First-principles data

initially unpassivated silver (111) surface with oxygen adsorbed to an areal density of 3.5 atoms/nm², 0.86 nm² cell
functional: r²SCAN+rVV10
back bonds broken per computational cell: 0

bare bixbyite-type Y₂O₃(111), reaction YCl3(THF)2* + 3 H* (on O) → Y vacancy holding 3 H + YCl3(THF)2(g) at a top Y atom (originally bonded to 5 O), 1.94 nm² cell
functional: r²SCAN+rVV10
remark: not checked against measurements; a state may be metastable
desorption energy of the etching product: 5.98 eV

a shorted capacitor of polar (Pca21) Hf0.5Zr0.5O2 (001) between Ti-ended TiN(111) electrodes, 8 cation planes thick, ordered alloy, rock-salt TiN strained to fit the film, abrupt single-domain model, polarization counted from cubic fluorite, with 1/2 O removed and 1/2 N added for each outermost cation at its top interface
functional: LDA on r²SCAN+rVV10 geometries
remark: not checked against measurements; such voltages were far off in lab checks, mostly with the wrong sign
built-in voltage (ΦBn,top − ΦBn,bottom)/q at D = 0: 0.13 V

the reaction Rh(PF3)2* → Rh(PF3)* + PF3* on Si-terminated MnP-type RhSi(011) (axes b < a < c) precovered with 12.6 Si per nm², 1.58 nm² cell
functional: r²SCAN+rVV10//rev-vdW-DF2
remark: this method puts whole depositions too far uphill; the search may have missed a lower arrangement of the layer
energy change of the surface reaction, each species adsorbed on its own: -0.14 eV

neutral complex [Sr(C₂H₄NO₂)(OH)(H₂O)₆] in water, dodecahedral, singlet, ligand bound by 1 carboxyl O; ligand, in any protonation state: glycinate
functional: B3LYP-D4/C-PCM with 12 explicit outer waters
average Sr–O bond distance for coordinated carboxy groups: 2.586 Å
d_avg(Sr–OH): 2.571 Å
average Sr–O distance to the coordinated water molecules: 2.716 Å
number of solute–outer water hydrogen bonds with the solute as donor: 10
no. of H-bonds accepted from outer H₂O: 10

a-In–Ga–Zn–O with cation ratio In:Ga:Zn = 2:1:2, In atom (bonded to 5 O; 3.41 Å from the defect) at an O vacancy (charge 0; the missing O was bonded to 2 Ga and 1 Zn; nearest metals Ga at 1.3 Å, Zn at 1.9 Å, Ga at 2.7 Å, Zn at 2.8 Å and In at 3.4 Å)
functional: r2SCAN
remark: not checked against measurements; a learned potential made the glass; includes a lasting rearrangement of the glass; with the core hole its sign may differ
initial-state contribution to the In 1s binding energy shift from the average over In atoms in the defect-free film: 0.01 eV
change in the atom's initial-state In 1s binding energy on introducing the defect: -0.10 eV

a-GaZnO (Ga:Zn = 1:2), Zn atom (bonded to 4 O at 1.92 to 2.06 Å), defect-free, quenched sample 6
functional: r2SCAN
remark: such values missed their lab check; a learned potential made the glass
⁶⁷Zn C_Q: 18.6 MHz
asymmetry ηQ of the quadrupole coupling tensor: 0.42

elemental tantalum (Ta) [Im-3m], Zn substituting for Ta at the (112) coherent twin boundary, after sliding sideways from the ideal structure
functional: r2SCAN
zinc Bader net charge at the nearest site to the fault plane: -0.59 e
nearest-neighbour distance of Zn at the site closest to the fault plane: 2.824 Å
Bader charge on Zn in the bulk-like region far from the fault: -0.62 e
shortest interatomic distance to Zn at a site far from the fault: 2.862 Å
defect relaxation volume away from the fault, in the bulk-like region: -3.3 Å3

I adsorbed at the Si termination of PtSi(011) (b < a < c axis convention) in the presence of 6.3 pre-adsorbed I per nm², 1.58 nm² cell
functional: r²SCAN+rVV10//rev-vdW-DF2
remark: the same calculation in rev-vdW-DF2 missed its lab check on clean surfaces; the surface itself rearranges
binding energy to the surface (negative if bound): -1.37 eV
change in adsorbate binding energy from the clean surface (positive = weakened, negative = strengthened): 1.51 eV

cubic Sc2O3 [Ia-3], F on O's site, net spin 1 μB at charge 0 and 0 μB at charge -1
functional: DD-r²SCAN
remark: such values missed their lab check
0 K emission peak width (FWHM) for capture of a VBM hole by the -1 charge state: 0.57 eV

amorphous In-Ga oxide (In:Ga = 1:5), O atom (bonded to 2 Ga; to 1 In and 2 Ga without the defect; 3.09 Å from the defect) at an O vacancy holding one H (charge +1; as H on metal; the missing O was bonded to 1 In and 2 Ga; nearest metals Ga at 1.6 Å, In at 2.3 Å, Ga at 2.7 Å, Ga at 2.9 Å and Ga at 3.2 Å)
functional: r2SCAN
remark: not checked against measurements; a learned potential made the glass; includes a lasting rearrangement of the glass; without the cell's charged background, about 0.2 eV higher per unit of positive charge; with the core hole its sign may differ
initial-state contribution to the O 1s binding energy shift from the average over O atoms in the defect-free film: -0.92 eV
change in the atom's initial-state O 1s binding energy on introducing the defect: -0.89 eV

baddeleyite-type hafnium(IV) oxide, In-on-Hf substitution complexed with a Ti-on-Hf substitution, in its lowest form at each charge
functional: HSE06
remark: the pair may not be bound; the supercell may bias an open shell's anisotropy; not checked against measurements
thermodynamic transition level ε(-1/-2) relative to the valence band maximum at a hydrostatic volumetric strain of -1.5%: 4.134 eV
thermodynamic transition level ε(-1/-2) relative to the valence band maximum at a hydrostatic volumetric strain of +1.5%: 3.986 eV
thermodynamic transition level ε(-1/-2) relative to the valence band maximum under -2% biaxial strain in the (001) plane: 4.310 eV
thermodynamic transition level ε(-1/-2) relative to the valence band maximum under +2% biaxial strain in the (001) plane: 3.864 eV
ε(-1/-2) − E_VBM under [100] uniaxial stress at -1% strain: 4.105 eV
ε(-1/-2) − E_VBM under [100] uniaxial stress at +1% strain: 3.994 eV